First-principles data

compound, space group, system, functional, remark, result
"substrate-free Hf0.5Zr0.5O2 film with a thickness of 8 cation layers, cut parallel to the (101) plane of the polar Pca21 crystal", -, "polar axis along c, alternating Hf/Zr layers, 3 OH⁻ added to the positive face and 3 H⁺ to the negative face per 1×2 cell (74 Å²)", PBEsol on r²SCAN+rVV10 geometries, not checked against measurements; includes the effect of the field from its faces' net charge; the bare film is only metastable, "total-energy change per pair of compensating surface charges, relative to the bare film, with H2O consumed (negative if favored) -2.316 eV"
bare (0001)-oriented cobalt surface, -, "O atom (bonded to C; one of 3 alike) of intact adsorbed W(CO)6, surface concentration Γ = 1.19 nm⁻²", r²SCAN ΔSCF on r²SCAN+rVV10 geometries, "its lab check passed, but had no case like this; at best metastable, as a reacted form is lower; a charge-transfer final state, so the main line may lie higher", "EB(O 1s) (EF = 0, calibrated to one experimental line) 532.31 eV"
amorphous In-Ga-Zn oxide (In:Ga:Zn = 1:3:6), -, "Zn atom (bonded to 4 O; 3.49 Å from the defect) at interstitial H (charge -1; as H on metal; nearest metals Zn at 1.6 Å, Zn at 1.8 Å, Ga at 2.5 Å, Zn at 3.1 Å and In at 3.2 Å)", r2SCAN, "not checked against measurements; a learned potential made the glass; usually not the lowest form at this charge; without the cell's charged background, about 0.2 eV higher per unit of positive charge; with the core hole its sign may differ", initial-state contribution to the Zn 1s binding energy shift from the average over Zn atoms in the defect-free film -0.21 eV; initial-state Zn 1s core-level binding energy shift relative to the same atom in the defect-free structure 0.05 eV
α-cristobalite SiO2(101) surface with 4.9 single silanol groups per nm², -, "Ga atom (bonded to O and 2 C, and to O of the surface) of intact adsorbed GaMe2(OiPr), surface concentration Γ = 0.61 nm⁻²", HSE06 ΔSCF on r²SCAN+rVV10 geometries, "its lab check passed, but had no case like this; its calibration, in a metal, may not carry over", BE(Ga 2p3/2) relative to E_vac of the surface prior to adsorption (single-line experimental calibration) 1123.09 eV
gaseous Al(OiPr), -, name: isopropoxoaluminium, G0W0@ωB97X-D3(BJ)//ωB97X-D3(BJ), -, "negative of the energy of occupied level 1 relative to vacuum, counted from the highest, degenerate levels grouped 8.8 eV"
aluminium nitride, -, "iron interstitial, 1×10²⁰ defects per cm³ in the +3 charge state, 1 unpaired spin each, without phonon-carrier scattering, isotropic average", HSE06 (partly with r²SCAN force constants) + T-matrix and Boltzmann transport, the same calculation in r2SCAN missed its lab check on dopants that give free carriers; the defect's scattering is probably a little low; leaves out scattering by the defect's spin or reorientation, phonon heat conductivity at a temperature of 200 K 228 W/(m K); phonon heat conductivity at a temperature of 400 K 117 W/(m K); phonon heat conductivity at a temperature of 600 K 83.1 W/(m K)
wurtzite-structure GaN containing 4.17 at.% zinc and 4.17 at.% tin relative to total cations, -, "zero pressure, single Ga44Zn2Sn2N48 SQS realization, lowest switching path found with all atoms free to move independently, 48 f.u.", HSE06 on r²SCAN+rVV10 geometries, not checked against measurements, ΔEsw (switching barrier) 105.2 meV per formula unit
[Ag(C3H3N2)2]⁻ dissolved in water, -, "linear, singlet, ligand bound by 2 ring N; ligand, in any protonation state: pyrazole", ωB97M-V/SMD//B3LYP-D4 with no outer waters, -, E_HOMO -8.635 eV; LUMO level (possibly a diffuse orbital) 1.172 eV; ΔG_solv (implicit solvent) -202.3 kJ mol⁻¹; μ about the COM 3.33 D
β-Si3N4(0001) functionalized with NH2 at 6.0/nm² and NH at 6.0/nm², -, "band of the less bonded N-H stretch of hydrogen-bonded NH2 bonded to Hf and Si (one mode per cell) at the reacting site before the step N-HfCl3* + N2H4 → N-HfCl2(NHNH2)* + HCl (earlier: HfCl4 binds at N-H and loses Cl as HCl), in-plane cell area of 1.5 nm²", PBEsol, not checked against measurements, IR intensity per cell with the field normal to the surface 0.2 km/mol
aqueous-phase conversion of [Fe(C6H5O2)(H2O)4]⁺ to [Fe(C6H4O2)(H2O)4] with release of H⁺, -, "ligand, in any protonation state: catecholate", ωB97M-V/C-PCM//B3LYP-D4 with no outer waters and a literature proton hydration energy, the same calculation in ωB97M-V/SMD missed its lab check, pKa value at 25 °C 8.2
bare Al(111), -, "ordered monolayer of the thiol C12H23F3S (R-SH → RS* + ½ H2, R = 12,12,12-trifluorododecyl), 3.63 molecules per nm², 1 per cell", optB88-vdW on rev-vdW-DF2 geometries, this kind of calculation missed its lab check; such changes were mostly too negative; noisy by about 0.05 eV; a thicker slab binds a little more weakly, work function shift ΔΦ on coating 0.26 eV
a-HfO2 on a-InGaZnO4, -, O atom (bonded to 4 Hf at 2.11 to 2.36 Å; 2.7 Å from the defect's centre; 3.4 Å into the amorphous HfO2 from the interface) at an O vacancy (charge +2; 1.9 Å into the amorphous HfO2 from the interface) in a stack, HSE06 ΔSCF, atoms' shifts narrowly missed their lab check; one small model of the interface; includes a wider rearrangement of the stack; atoms move off their sites; the defect has rebonded away from its first site, O 1s core-level shift with respect to the mean binding energy in the interior of a-HfO2 without the defect 0.15 eV
extra H atom at an interstitial site near the amorphous La2O3/amorphous HfO2 interface, -, "site in a-HfO2 at 3.8 Å from interface no. 1, bound to 1 O in the +1 state and to 2 Hf plus 2 La in the -1 state", HSE06, one site in one model; its depth differs with its charge; this method missed its lab check; includes rebonding, mass-weighted displacement ΔQ between charge states +1 and -1 14.9 amu^½ Å
amorphous oxide with a metal composition of In:Ga:Zn = 2:1:2, -, "interstitial H (charge 0; as H on metal; nearest metals Zn at 1.7 Å, Zn at 1.8 Å, In at 2.9 Å, In at 3.3 Å and In at 3.5 Å)", HSE06, not checked against measurements; a learned potential made the glass; the structure isn't a minimum in HSE06, "ΔE vs. mean of neighbouring charge states (positive if this form is never stable, hydride at -1 only) 2.00 eV"
wurtzite BeO, P63mc, "H on O's site, charge +1", r²SCAN + T-matrix, not checked against measurements; the defect's scattering is probably a little low; a charged defect's resonance can depend on the cell's size, "lowest-lying phonon scattering resonance frequency, phase-shift derived, sharp or broad 6.3 THz"
interstitial hydrogen in amorphous indium tungsten oxide (In:W = 14:1), -, -, HSE06, a learned potential made the glass; probably too shallow; leaves out levels buried in the valence band, "site-to-site spread (SD) of the occupied H Kohn-Sham eigenvalue, charge state -1 0.18 eV"
gas-phase oxidative addition Cu(hfac) + SiH2Cl2 → Cu(SiH2Cl)(hfac)Cl, -, hfac: hexafluoroacetylacetonate, ωB97X-D3(BJ), -, "Δ‡S at 298 K and 1 bar (triplet path, vs. separated reactants) -149.5 J/(mol K); ΔZPVE from separated reactants to the transition state on the triplet PES -3.4 kJ mol⁻¹"
monoclinic zirconium(IV) oxide, -, "nitrogen–fluorine complex (N_O–F_O), q = -1, S = 1/2, 4-fold and 3-fold coordinated O sites with mean Zr–O distances of 2.21 and 2.09 Å, approximate C1 symmetry", r²SCAN on HSE06 geometries, -, total spin-up minus spin-down population of the F atoms 0.01 electrons; total spin-up minus spin-down population of the N atoms 0.00 electrons; total spin-up minus spin-down population of the O atoms 0.29 electrons; total spin-up minus spin-down population of the Zr atoms 0.69 electrons
ordered Ga0.25Al0.75P, P-43m, "molybdenum interstitial, chemically ordered alloy", G0W0@r²SCAN + r²SCAN relaxation energies, a lower state may be missing; less sure for a partly filled d or f shell; not converged with the cell's size; not checked against measurements, (+/0) level relative to the valence band maximum 1.26 eV
non-crystalline InGaZnO4 formed by cooling at 270 kelvin per picosecond, -, "O atom (bonded to 2 In and 1 Ga; 2.72 Å from the defect) at an O vacancy with one H 4.6 Å away (charge +1; as H on metal; the missing O was bonded to 1 In and 3 Zn; the metals nearest to the vacant site are Zn at 1.9 Å, Zn at 2.3 Å, In at 2.6 Å, Zn at 2.9 Å and Ga at 3.2 Å)", r2SCAN, such values missed their lab check; a learned potential made the glass; includes a lasting rearrangement of the glass, ¹⁷O quadrupole coupling constant (C_Q) 5.39 MHz; EFG tensor asymmetry 0.18
"MoO2Br2/CH3-covered tetragonal MoSi2(112) (Si-terminated, 6.5 CH3/nm²)", -, in-plane cell area 1.24 nm², rev-vdW-DF2, "the surface itself rearranges; the layer rearranges into a higher form than its reference, and a lower one may exist; it may split as it lands; the layer has a lower arrangement that the search missed; may include a further rebuilding of the surface", maximum Mo-O bond length within the adsorbate 2.24 Å
cubic scandium sesquioxide, Ia-3, "silver incorporated on the scandium sublattice, substitutional site 8a, coordination number 6 with O ligands, mean bond length at the site 2.12 Å", r2SCAN, -, QTAIM charge of the Ag atom with the defect in the +2 charge state 1.55 e; QTAIM charge of the Ag atom with the defect in the +1 charge state 1.38 e; QTAIM charge of the Ag atom with the defect in the -1 charge state 0.98 e; QTAIM charge of the Ag atom with the defect in the -2 charge state 0.61 e
α-aluminum(III) oxide, R-3c, "germanium–gallium complex (Ge_Al–Ga_Al), charge 0, spin 1/2, about C3 symmetry, nucleus: Ge with 6 O at 1.97 to 2.12 Å, part of the defect and with the most spin", r²SCAN on HSE06 geometries, this charge is never the stable one, ⁷³Ge quadrupolar coupling constant -11.5 MHz; net spin within the atom's Voronoi cell 0.390 electrons
amorphous Ga2O3, -, "O atom (bonded to 3 Ga; 3.33 Å from the defect) at an O vacancy (charge +2; the missing O was bonded to 4 Ga; nearest metals Ga at 2.1 Å, Ga at 2.1 Å, Ga at 2.3 Å, Ga at 2.4 Å and Ga at 3.1 Å)", LAK on r²SCAN geometries, such values missed their lab check; a learned potential made the glass, ¹⁷O quadrupole coupling constant (C_Q) 4.11 MHz
amorphous Ni50Ta50 with one Ni atom replaced by Si, -, site average, r2SCAN, not checked against measurements; a learned potential made the glass; only 2 sites gave a value, site-substitution energy against elemental bulk Si and Ni -0.87 eV
surface reaction CO(ads) → C(ads) + O(ads) on Ir(111) with CO preadsorbed at a coverage of 3.9 nm⁻², -, in-plane cell area 1.03 nm², harmonic transition-state theory on optB88-vdW//rev-vdW-DF2, the same calculation in rev-vdW-DF2 missed its lab check on clean surfaces' barriers, "lg(k_fwd/s⁻¹) at 200 °C -21.9; lg(k_fwd/s⁻¹) at 300 °C -15.9; lg(k_fwd/s⁻¹) at 400 °C -11.8; log10 of the reverse rate constant in s⁻¹ at 300 °C, per site at unit coverages -3.8; log10 of the unblocked reaction probability per gas-surface encounter at 300 °C (no blocking by the layer) -16.0"
zincblende AlN with 8.33% of the anion sites occupied by As, -, "variable-cell relaxation to zero stress, Al48N44As4 supercell", r²SCAN+rVV10, -, "Q_Bader(Al), mean 2.47 e; Q_Bader(N), mean -2.49 e; Q_Bader(As), mean -2.26 e"
amorphous In-Zn oxide (In:Zn = 2:1), -, "9 non-hydroxyl O atoms (those within 4 Å of the defect) at interstitial H (charge -1; as a hydroxyl; nearest metals Zn at 2.3 Å, Zn at 2.4 Å, Zn at 2.7 Å, In at 2.7 Å and In at 3.0 Å)", r2SCAN, "not checked against measurements; a learned potential made the glass; it may ionize in a larger cell; metals trap two of the electrons, and in HSE06 such forms are almost never as stable as charge +1; without the cell's charged background, about 0.2 eV higher per unit of positive charge", average initial-state O 1s core-level binding energy shift relative to the same atoms in the defect-free structure 0.15 eV
amorphous Ti35Al15N50 with one Ti atom replaced by Mo, -, site average, PBEsol on r²SCAN geometries, not checked against measurements; a learned potential made the glass; some hops differ from the host atom's; sites were chosen for an easy hop of the host's atom, impurity–vacancy binding energy with a neighboring V_Ti (positive values mean attraction) -0.04 eV
reaction Cu(hfac)(vtms)* → Cu(hfac)* + vtms* on Al/Cu-terminated η2-CuAl(001) (axes b < c < a), -, "hfac: hexafluoroacetylacetonate, vtms: vinyltrimethylsilane, SiC5H12", optB88-vdW//rev-vdW-DF2, this method puts whole depositions too far uphill, reaction energy with each species adsorbed separately -0.65 eV
Al3Ni5, Cmmm, "O at a vacancy of Ni near Ni on Al's site, replacing one 2b Al atom, with the a axis shorter than b", r2SCAN, probably only metastable against splitting into two defects; another form has nearly the same energy; it's magnetic in only some functionals, relaxation volume in a 192-site supercell -1.5 Å3; separation between the defect atom and its nearest Al neighbour 1.83 Å; Bader net charge of the oxygen atom forming the defect -1.65 e
CO2 adsorbed on the clean La2O3(0001) surface of the hexagonal phase, -, molecularly adsorbed at 0.83 per nm², r²SCAN+rVV10, a bond of the surface opens, "shortest interfacial C-La bond, adsorbate C to substrate La 2.89 Å; shortest interfacial O-La bond, adsorbate O to substrate La 2.59 Å; shortest interfacial C-O bond, adsorbate C to substrate O 1.29 Å; largest-magnitude change in C-O bond length on adsorption (signed) 0.129 Å"